DFT results

With rev-vdW-DF2, we obtain for Si3H8* → SiH3SiH2SiH2* + H* on the Si-terminated tetragonal WSi2(112) surface (remark: this method missed its lab check) an activation barrier from the adsorbed reactant of 0.26 eV and an energy of the transition state relative to the gas-phase reactant of -0.28 eV. Calculations on the elementary step CCCC* → 2C2* on IrAl(110) (Al/Ir-terminated) with r²SCAN+rVV10//rev-vdW-DF2 (remark: the same calculation in rev-vdW-DF2 missed its lab check) yield an activation barrier from the adsorbed reactant of 1.44 eV. Calculations on the reaction Al(N(CH3)2)Br2* → Al(N(CH3)2)Br* + Br* on Al-terminated Al3Ti(110) with RPBE//rev-vdW-DF2 yield an activation barrier from the adsorbed reactant of 0.13 eV and an energy of the transition state relative to the gas-phase reactant of -1.19 eV. Calculations on the reaction RuO2* → RuO* + O* on Ru(0001) precovered with 3.9 O per nm² (1.02 nm² cell) with RPBE//rev-vdW-DF2 (remark: the layer rearranges into a higher form than its reference, and a lower one may exist) yield an activation barrier from the adsorbed reactant of 0.62 eV and a reverse activation barrier from the separately adsorbed products of 0.60 eV. Calculations on the splitting of surface-bound HI into adsorbed hydrogen and iodine atoms on Al/Co-terminated CoAl(110) with optB88-vdW//rev-vdW-DF2 (remark: the same calculation in rev-vdW-DF2 missed its lab check; the saddle is mainly another motion than the bond's breaking) yield an activation barrier from the adsorbed reactant of 0.04 eV and an energy of the transition state relative to the gas-phase reactant of -0.59 eV. Calculations on the reaction MoO2(CH3C(O)CHC(CH2)O)(acac)* → MoO2(acac)* + CH3C(O)CHC(CH2)O* on Mo(321) (acac: acetylacetonate) with RPBE//rev-vdW-DF2 (remark: the barrier may be far too high, as the path may not begin at the reactant's lowest pose; an earlier saddle may be higher) yield an activation barrier from the adsorbed reactant of 0.71 eV. Calculations on the reaction H2O* → OH* + H* on Si-terminated CoSi2(111) precovered with 5.4 SiCl per nm² (surface cell area 1.12 nm²) with optB88-vdW//rev-vdW-DF2 (remark: the same calculation in rev-vdW-DF2 missed its lab check on clean surfaces' barriers) yield an activation barrier from the adsorbed reactant of 0.43 eV, a reverse activation barrier from the separately adsorbed products of 0.92 eV and an energy of the transition state less that on the clean surface, both relative to the gas of -0.12 eV. With rev-vdW-DF2, we obtain for the elementary step HCHO* + * → HCO* + H* on TaSi2(10-12) with Si termination (remark: this method missed its lab check; the surface itself rearranges) an activation barrier from the adsorbed reactant of 1.09 eV and an energy of the transition state relative to the gas-phase reactant of -0.88 eV. With r²SCAN+rVV10//rev-vdW-DF2, we obtain for the reaction Al(CH3)* → Al* + CH3* on Al-terminated Al3Ta(110) (remark: the same calculation in rev-vdW-DF2 missed its lab check) an activation barrier from the adsorbed reactant of 0.65 eV. Calculations on the dissociation of adsorbed IrCl into adsorbed Ir and Cl on Ir(111) with 16.5 preadsorbed Si atoms per nm² (surface cell area 1.03 nm²) with RPBE//rev-vdW-DF2 (remark: the surface itself rearranges; the layer rearranges into a lower form than its reference; an adsorbed state may be short-lived; the layer has a lower arrangement that the search missed; the saddle has no imaginary mode on a rigid slab; counts from the reactant's rearranged layer; the top may be too high, as its layer is in a higher form than the reactant's; the layer is metastable) yield an activation barrier from the adsorbed reactant of 0.40 eV. Calculations on loss of one Br atom from adsorbed SiBrCl to the surface, forming SiCl* and Br*, on Si-terminated TiSi2 (C54) (111) with optB88-vdW//rev-vdW-DF2 (remark: the same calculation in rev-vdW-DF2 missed its lab check; the saddle has no imaginary mode on a rigid slab; the saddle is mainly another motion than the bond's breaking) yield an activation barrier from the adsorbed reactant of 0.50 eV. Calculations on the reaction SiClCH3* → CH3* + SiCl* on Si-terminated Mo3Si(110) with RPBE//rev-vdW-DF2 yield an activation barrier from the adsorbed reactant of 1.25 eV.